Relaxed structures from a DFT study of Sb on Al's site at the Al core of the 30° Shockley partial in AlSb (F-43m)

They can include metastable forms and reference structures, such as a clean host or a free molecule. Learned potentials proposed many of the starting structures, and made any amorphous part.

The defect in the dipole's cell (Al287Sb289, charge +2), relaxed in r2SCAN:
576
Lattice="23.3494 -21.4254 1.0394 22.1577 21.4254 -0.9375 0 0 17.4789" pbc="T T T"
Sb 13.612 10.245 -0.401
Al 16.155 11.121 -0.264
Al 31.29 11.142 -0.332
Sb 18.728 6.683 -0.213
Sb 26.303 6.673 -0.18
Al 21.256 7.563 -0.178
Al 28.813 7.564 -0.244
Sb 21.229 10.237 -0.192
Sb 28.787 10.231 -0.243
Al 23.752 11.123 -0.187
Sb 16.187 13.807 -0.239
Al 18.728 14.689 -0.158
Al 26.273 14.689 -0.18
Al 18.798 4.011 -0.14
Al 26.37 4.003 -0.126
Sb 23.755 13.798 -0.147
Sb 18.799 17.369 -0.067
Sb 26.3 17.363 -0.097
Al 23.996 0.436 0.038
Al 16.573 0.456 0.047
Al 21.339 18.281 -0.038
Sb 14.118 -0.489 0.136
Al 29.265 -3.127 0.245
Al 14.143 -3.17 0.299
Sb 31.91 -7.566 0.421
Sb 34.446 -3.92 0.407
Al 11.685 -6.866 0.499
Al 34.444 -6.64 0.525
Sb 11.713 -4.238 0.508
Sb 9.136 -7.63 0.642
Al 6.645 -3.151 0.772
Al 37.007 -3.157 0.904
Sb 6.698 -0.459 0.932
Al 4.251 0.486 1.044
Sb 44.903 -0.462 1.164
Al 42.414 0.459 1.229
Sb 4.611 3.142 1.32
Sb 37.361 -0.462 1.385
Al 7.18 4.009 1.395
Sb 7.239 6.689 1.496
Al 37.653 4.1 1.603
Sb 37.622 6.756 1.653
Al 9.791 7.541 1.702
Sb 12.44 3.071 1.825
Sb 35.064 3.434 1.807
Al 32.573 7.629 1.801
Sb 32.568 10.284 1.829
Al 12.345 11.156 1.761
Sb 14.911 6.679 1.867
Sb 30.084 6.692 1.937
Sb 17.43 10.243 1.934
Sb 10.437 -0.671 1.996
Al 14.967 4.002 1.952
Al 30.125 4.026 1.994
Sb 22.522 6.672 2.016
Al 17.446 7.565 1.959
Al 25.039 7.561 2.005
Sb 25.01 10.231 1.995
Al 19.963 11.125 1.991
Al 27.526 11.118 1.95
Sb 19.981 13.803 2.03
Sb 27.52 13.787 1.986
Al 22.509 14.696 2.048
Sb 32.617 -0.499 2.117
Sb 20.072 3.114 2.067
Sb 27.636 3.111 2.066
Al 22.591 4.001 2.079
Sb 22.563 17.373 2.141
Al 25.087 18.281 2.116
Sb 25.298 -0.46 2.219
Al 20.236 0.447 2.243
Al 27.8 0.444 2.177
Sb 17.73 -0.451 2.292
Al 12.822 0.446 2.253
Sb 20.409 -18.29 2.39
Al 22.935 -17.384 2.356
Sb 22.998 -14.71 2.44
Al 22.993 -6.688 2.449
Sb 22.928 -4.015 2.376
Al 17.878 -3.122 2.404
Al 25.448 -3.13 2.382
Al 17.989 -13.796 2.503
Al 25.528 -13.821 2.451
Sb 17.979 -11.13 2.532
Sb 25.551 -11.143 2.483
Al 28.084 -10.261 2.531
Al 20.5 -10.245 2.483
Sb 20.472 -7.574 2.466
Sb 28.076 -7.579 2.502
Al 15.422 -6.704 2.549
Sb 15.378 -4.031 2.499
Sb 30.56 -4.006 2.483
Al 30.611 -6.698 2.583
Al 10.4 -3.284 2.619
Al 33.108 -3.146 2.558
Sb 35.08 0.737 2.645
Sb 33.166 -11.185 2.691
Al 12.936 -10.283 2.673
Sb 12.922 -7.623 2.71
Sb 35.719 -7.566 2.742
Al 7.872 -6.756 2.84
Sb 7.886 -4.093 2.905
Al 38.271 -6.726 2.978
Al 8.163 0.456 3.001
Sb 38.336 -4.036 3.072
Al 40.905 -3.16 3.168
Sb 3.082 -0.462 3.237
Al 0.593 0.46 3.3
Sb 41.189 -0.487 3.404
Al 38.733 0.44 3.559
Sb 8.502 3.081 3.563
Sb 38.825 3.126 3.759
Al 11.079 3.907 3.944
Sb 11.075 6.612 3.917
Al 36.376 7.625 3.865
Al 33.803 4.225 4.049
Sb 33.828 6.851 4
Al 13.609 7.546 4.029
Sb 13.613 10.243 3.972
Al 31.304 11.143 4.036
Al 28.819 7.578 4.129
Sb 28.793 10.245 4.126
Al 16.152 11.126 4.108
Sb 16.178 13.813 4.141
Sb 16.254 3.111 4.178
Sb 31.388 3.128 4.174
Al 18.788 4 4.234
Al 26.371 4.005 4.248
Sb 18.722 6.674 4.159
Sb 26.311 6.676 4.187
Al 21.251 7.56 4.194
Sb 21.229 10.235 4.178
Al 23.753 11.126 4.184
Sb 23.767 13.803 4.221
Al 18.719 14.69 4.219
Al 26.288 14.697 4.189
Sb 23.867 3.109 4.273
Sb 18.778 17.369 4.322
Sb 26.342 17.376 4.27
Al 21.317 18.278 4.339
Sb 21.534 -0.455 4.416
Sb 28.997 -0.47 4.412
Al 16.407 0.448 4.445
Al 24.034 0.441 4.395
Al 31.468 0.451 4.365
Sb 24.169 -18.288 4.537
Al 19.182 -17.381 4.597
Al 26.708 -17.385 4.552
Sb 26.783 -14.709 4.641
Al 21.745 -13.814 4.634
Sb 24.26 -7.579 4.643
Sb 19.151 -4.018 4.585
Sb 26.727 -4.025 4.591
Al 21.66 -3.125 4.552
Al 29.25 -3.134 4.641
Sb 13.879 -0.471 4.563
Sb 19.223 -14.708 4.674
Al 29.323 -13.828 4.71
Sb 21.754 -11.14 4.666
Sb 29.359 -11.144 4.73
Al 24.281 -10.254 4.664
Al 16.725 -10.248 4.729
Sb 16.699 -7.582 4.718
Al 19.212 -6.689 4.653
Al 26.788 -6.701 4.674
Al 14.099 -3.14 4.673
Sb 14.216 -11.15 4.826
Sb 31.915 -7.564 4.794
Sb 34.49 -3.932 4.802
Al 31.9 -10.264 4.851
Al 11.625 -6.693 4.877
Al 34.453 -6.649 4.897
Sb 11.591 -3.998 4.892
Sb 9.13 -7.617 5.01
Al 6.71 -3.157 5.137
Sb 6.976 -0.475 5.242
Al 37.071 -3.14 5.262
Al 4.448 0.454 5.376
Al 35.128 0.722 5.51
Sb 44.832 -0.465 5.564
Sb 37.444 -0.494 5.706
Al 42.346 0.455 5.652
Sb 4.641 3.126 5.679
Al 7.198 4 5.744
Sb 7.25 6.682 5.853
Al 37.634 4.111 5.964
Sb 37.635 6.762 6.028
Sb 35.123 3.284 6.131
Al 9.796 7.541 6.065
Al 12.344 11.16 6.132
Sb 12.399 3.045 6.219
Sb 14.898 6.661 6.243
Al 32.566 7.646 6.22
Sb 32.564 10.297 6.215
Al 14.945 3.977 6.331
Sb 30.079 6.696 6.308
Al 17.437 7.554 6.329
Sb 17.427 10.235 6.302
Al 27.525 11.114 6.323
Sb 20.079 3.114 6.434
Sb 27.627 3.111 6.439
Al 22.596 4.001 6.449
Al 30.117 4.027 6.357
Sb 22.524 6.672 6.384
Al 25.041 7.559 6.374
Sb 25.009 10.23 6.364
Al 19.961 11.12 6.36
Sb 19.984 13.798 6.397
Sb 27.515 13.782 6.363
Al 22.511 14.694 6.414
Sb 32.913 -0.423 6.472
Sb 22.571 17.371 6.501
Al 25.095 18.285 6.471
Sb 17.76 -0.456 6.593
Sb 25.263 -0.464 6.611
Al 20.258 0.446 6.576
Al 27.754 0.442 6.592
Al 22.922 -17.384 6.732
Sb 20.395 -18.292 6.772
Sb 22.992 -14.709 6.813
Al 25.521 -13.814 6.824
Sb 20.47 -7.572 6.842
Al 22.99 -6.69 6.824
Sb 15.38 -4.037 6.839
Sb 22.924 -4.017 6.752
Al 17.88 -3.127 6.758
Al 25.441 -3.133 6.758
Al 12.666 0.427 6.806
Al 17.992 -13.79 6.875
Sb 17.982 -11.125 6.907
Sb 25.549 -11.138 6.853
Al 28.084 -10.256 6.904
Al 20.501 -10.243 6.857
Sb 28.081 -7.575 6.872
Al 15.428 -6.708 6.904
Sb 30.583 -3.997 6.852
Al 33.119 -3.087 6.909
Al 12.935 -10.285 7.011
Sb 12.925 -7.627 7.004
Al 30.616 -6.686 6.954
Sb 33.167 -11.186 7.059
Sb 35.715 -7.565 7.12
Al 7.867 -6.766 7.22
Al 10.374 -3.28 7.194
Sb 7.864 -4.107 7.312
Al 38.262 -6.712 7.361
Sb 38.313 -4.025 7.473
Sb 3.129 -0.455 7.531
Al 40.874 -3.14 7.553
Al 0.635 0.461 7.62
Al 8.002 0.484 7.558
Sb 10.37 -0.663 7.811
Sb 41.055 -0.459 7.816
Al 38.562 0.488 7.977
Sb 8.463 3.111 7.955
Sb 38.793 3.157 8.138
Al 36.364 7.632 8.233
Al 11.056 3.922 8.326
Sb 11.065 6.622 8.29
Sb 13.612 10.244 8.342
Al 33.844 4.076 8.37
Sb 33.854 6.74 8.354
Al 13.604 7.549 8.4
Al 31.289 11.145 8.412
Sb 16.276 3.112 8.544
Sb 31.378 3.141 8.532
Sb 18.728 6.683 8.528
Al 28.813 7.563 8.505
Sb 21.228 10.237 8.549
Sb 28.787 10.231 8.498
Al 16.154 11.124 8.476
Sb 16.185 13.808 8.505
Al 31.578 0.485 8.641
Sb 23.863 3.106 8.647
Al 18.798 4.011 8.6
Al 26.37 4.003 8.624
Sb 26.303 6.672 8.561
Al 21.256 7.563 8.563
Al 23.752 11.124 8.554
Sb 23.755 13.798 8.594
Al 18.725 14.693 8.582
Al 26.273 14.689 8.56
Sb 26.299 17.364 8.644
Sb 29.086 -0.456 8.746
Sb 18.794 17.372 8.677
Al 21.333 18.282 8.702
Sb 21.487 -0.453 8.798
Al 23.994 0.436 8.781
Al 16.574 0.456 8.787
Sb 24.18 -18.289 8.898
Al 26.718 -17.388 8.908
Al 21.645 -3.123 8.923
Sb 14.119 -0.489 8.876
Al 19.159 -17.382 8.975
Sb 19.219 -14.708 9.047
Sb 26.787 -14.713 9.001
Al 21.74 -13.815 9.007
Sb 21.757 -11.141 9.036
Al 24.282 -10.253 9.036
Sb 24.266 -7.578 9.013
Al 19.198 -6.686 9.025
Al 26.793 -6.695 9.042
Sb 19.133 -4.013 8.957
Sb 26.737 -4.018 8.958
Al 14.143 -3.169 9.039
Al 29.261 -3.124 9.001
Al 29.33 -13.839 9.073
Sb 29.36 -11.153 9.097
Al 16.712 -10.247 9.1
Sb 16.682 -7.578 9.092
Sb 14.193 -11.129 9.196
Al 31.899 -10.266 9.219
Sb 31.911 -7.568 9.164
Al 11.685 -6.866 9.239
Sb 11.713 -4.237 9.247
Sb 34.468 -3.92 9.166
Al 34.442 -6.63 9.267
Sb 9.136 -7.628 9.382
Al 6.645 -3.152 9.513
Al 37.029 -3.073 9.649
Sb 6.697 -0.46 9.673
Al 4.25 0.485 9.786
Sb 44.896 -0.462 9.903
Al 42.401 0.452 9.971
Sb 37.193 -0.41 10.098
Sb 4.611 3.141 10.06
Al 7.18 4.009 10.135
Sb 7.239 6.689 10.235
Al 37.58 4.096 10.354
Sb 37.625 6.752 10.394
Al 9.79 7.542 10.442
Sb 35.076 3.261 10.542
Al 32.579 7.627 10.547
Al 12.343 11.162 10.501
Sb 12.44 3.071 10.565
Sb 14.911 6.68 10.608
Sb 32.568 10.283 10.569
Sb 10.438 -0.671 10.736
Al 14.967 4.002 10.692
Al 30.142 4.013 10.745
Sb 30.09 6.685 10.676
Al 17.446 7.566 10.699
Al 25.041 7.56 10.747
Sb 17.429 10.244 10.674
Sb 25.011 10.231 10.735
Al 19.962 11.127 10.731
Al 27.527 11.118 10.691
Sb 27.521 13.787 10.727
Sb 20.073 3.114 10.807
Sb 27.645 3.108 10.807
Al 22.592 4 10.821
Sb 22.523 6.672 10.756
Sb 19.979 13.805 10.77
Al 22.507 14.697 10.788
Sb 32.742 -0.458 10.853
Al 27.801 0.439 10.923
Sb 22.56 17.374 10.881
Al 25.085 18.281 10.856
Sb 17.732 -0.45 11.032
Sb 25.298 -0.461 10.959
Al 12.822 0.446 10.993
Al 20.238 0.447 10.985
Sb 20.404 -18.295 11.133
Al 22.927 -17.387 11.097
Sb 22.927 -4.016 11.115
Al 17.879 -3.122 11.144
Al 25.446 -3.13 11.121
Sb 22.995 -14.713 11.18
Al 17.98 -13.795 11.244
Al 25.525 -13.824 11.191
Sb 25.548 -11.147 11.222
Al 20.499 -10.244 11.223
Sb 20.472 -7.573 11.205
Sb 28.071 -7.586 11.241
Al 22.992 -6.688 11.189
Sb 15.378 -4.03 11.238
Sb 30.56 -4.018 11.222
Sb 17.98 -11.128 11.271
Al 28.08 -10.265 11.271
Al 15.422 -6.703 11.289
Al 30.602 -6.697 11.322
Al 33.081 -3.086 11.272
Al 35.053 0.72 11.332
Sb 33.166 -11.185 11.43
Al 12.934 -10.28 11.413
Sb 12.922 -7.621 11.449
Al 10.4 -3.285 11.359
Sb 35.717 -7.562 11.482
Al 7.874 -6.757 11.582
Sb 7.887 -4.094 11.646
Al 38.265 -6.71 11.717
Al 8.164 0.455 11.741
Sb 38.329 -4.028 11.806
Al 40.891 -3.146 11.907
Sb 3.076 -0.462 11.977
Al 0.585 0.459 12.039
Sb 41.15 -0.475 12.136
Al 38.661 0.409 12.227
Sb 8.502 3.081 12.303
Sb 38.807 3.107 12.48
Al 36.366 7.626 12.593
Al 11.079 3.908 12.683
Al 33.858 4.189 12.728
Sb 11.075 6.612 12.656
Sb 33.831 6.823 12.733
Sb 13.612 10.245 12.711
Al 13.609 7.548 12.769
Al 16.151 11.13 12.848
Al 31.308 11.138 12.777
Sb 16.254 3.111 12.917
Sb 31.422 3.11 12.907
Sb 18.722 6.675 12.898
Sb 26.315 6.674 12.927
Al 21.251 7.56 12.933
Al 28.825 7.575 12.865
Sb 21.229 10.236 12.917
Sb 28.795 10.243 12.865
Al 23.753 11.127 12.923
Sb 16.175 13.817 12.876
Al 26.288 14.697 12.928
Sb 23.87 3.108 13.013
Al 18.788 4 12.973
Al 26.375 4.002 12.984
Sb 23.766 13.803 12.96
Al 18.716 14.695 12.958
Sb 26.342 17.376 13.009
Sb 29.017 -0.464 13.148
Al 24.04 0.44 13.137
Al 31.507 0.417 13.052
Sb 18.773 17.374 13.056
Al 21.312 18.28 13.079
Sb 21.538 -0.454 13.158
Al 16.408 0.448 13.185
Sb 24.167 -18.29 13.276
Al 19.153 -17.39 13.331
Al 26.706 -17.386 13.291
Sb 19.151 -4.017 13.325
Sb 26.726 -4.027 13.328
Al 21.661 -3.124 13.292
Sb 13.879 -0.471 13.303
Sb 19.219 -14.714 13.41
Sb 26.782 -14.71 13.38
Al 21.739 -13.817 13.372
Al 29.322 -13.828 13.449
Sb 21.753 -11.142 13.405
Al 24.278 -10.256 13.403
Sb 24.258 -7.581 13.383
Al 19.212 -6.688 13.392
Al 26.786 -6.701 13.411
Al 14.1 -3.14 13.413
Al 29.246 -3.127 13.366
Sb 29.359 -11.145 13.469
Al 16.724 -10.247 13.467
Sb 16.7 -7.581 13.458
Sb 31.915 -7.564 13.529
Sb 34.482 -3.914 13.516
Sb 14.216 -11.149 13.564
Al 31.9 -10.261 13.589
Al 11.626 -6.694 13.617
Al 34.447 -6.625 13.628
Sb 11.592 -3.999 13.632
Sb 9.131 -7.62 13.752
Al 6.71 -3.157 13.876
Al 35.111 0.717 13.944
Al 37.063 -3.111 13.988
Sb 6.974 -0.475 13.981
Al 4.446 0.454 14.114
Sb 44.817 -0.463 14.304
Sb 37.419 -0.477 14.427
Al 42.324 0.454 14.373
Sb 4.641 3.126 14.418
Al 7.198 4 14.484
Sb 7.25 6.683 14.592
Al 37.607 4.11 14.668
Sb 35.127 3.23 14.842
Sb 37.634 6.761 14.754
Al 9.796 7.543 14.804
Al 32.576 7.63 14.943
Al 12.343 11.164 14.87
Sb 12.399 3.045 14.958
Sb 14.898 6.661 14.981
Sb 30.084 6.692 15.045
Sb 17.427 10.235 15.04
Sb 32.568 10.285 14.957
Al 14.945 3.977 15.07
Al 30.127 4.023 15.057
Sb 22.525 6.672 15.123
Al 17.437 7.554 15.068
Al 25.043 7.559 15.11
Sb 25.01 10.229 15.103
Al 19.961 11.12 15.099
Al 27.525 11.113 15.06
Sb 19.983 13.798 15.133
Sb 27.515 13.781 15.101
Sb 32.965 -0.399 15.188
Sb 20.079 3.114 15.174
Sb 27.636 3.11 15.176
Al 22.596 4.001 15.187
Al 22.511 14.695 15.152
Sb 22.571 17.372 15.238
Al 25.095 18.286 15.21
Sb 17.761 -0.457 15.333
Al 20.259 0.446 15.316
Al 27.77 0.44 15.316
Sb 25.275 -0.463 15.354
Sb 20.389 -18.295 15.502
Al 22.917 -17.386 15.469
Sb 22.925 -4.016 15.492
Al 17.88 -3.127 15.498
Al 25.443 -3.132 15.494
Al 12.666 0.427 15.545
Sb 22.99 -14.711 15.55
Al 17.989 -13.79 15.606
Al 25.519 -13.815 15.563
Sb 17.983 -11.125 15.645
Sb 25.549 -11.139 15.591
Al 28.083 -10.257 15.642
Al 20.501 -10.242 15.595
Sb 20.471 -7.571 15.582
Sb 28.081 -7.575 15.609
Al 15.428 -6.709 15.643
Al 22.991 -6.689 15.562
Sb 15.381 -4.038 15.579
Sb 30.583 -3.998 15.579
Al 33.105 -3.05 15.609
Al 12.936 -10.287 15.748
Sb 12.926 -7.629 15.744
Al 30.615 -6.684 15.686
Sb 33.167 -11.184 15.797
Sb 35.712 -7.558 15.85
Al 10.374 -3.28 15.934
Al 7.868 -6.767 15.959
Al 38.26 -6.712 16.098
Sb 7.864 -4.108 16.051
Sb 38.312 -4.02 16.195
Al 40.874 -3.143 16.292
Sb 3.126 -0.455 16.269
Al 8.002 0.484 16.296
Al 0.631 0.461 16.354
Sb 10.37 -0.664 16.55
Sb 41.056 -0.462 16.57
Al 38.573 0.519 16.616
Sb 8.464 3.111 16.693
Sb 38.796 3.174 16.844
Al 33.827 4.063 17.001
Sb 11.066 6.622 17.029
Al 36.37 7.627 16.956
Al 11.056 3.923 17.065
Sb 33.861 6.731 17.101
Al 13.604 7.549 17.138
Al 31.586 0.507 17.279
Sb 16.275 3.112 17.283
Sb 31.365 3.154 17.265
Sb 23.864 3.106 17.385
Sb 21.488 -0.454 17.538
Sb 29.102 -0.457 17.492
Sb 24.179 -18.289 17.634
Al 26.718 -17.388 17.647
Al 19.17 -17.378 17.707
Sb 26.787 -14.712 17.739
Al 21.742 -13.813 17.744
Sb 19.133 -4.014 17.697
Sb 26.739 -4.017 17.697
Al 21.646 -3.124 17.663
Sb 19.219 -14.705 17.781
Al 29.33 -13.838 17.812
Sb 29.361 -11.151 17.836
Sb 21.758 -11.139 17.775
Al 24.284 -10.252 17.775
Al 16.712 -10.249 17.837
Sb 16.682 -7.579 17.831
Sb 24.268 -7.576 17.752
Al 19.198 -6.687 17.764
Al 26.796 -6.694 17.779
Sb 14.193 -11.133 17.935
Al 31.9 -10.266 17.958
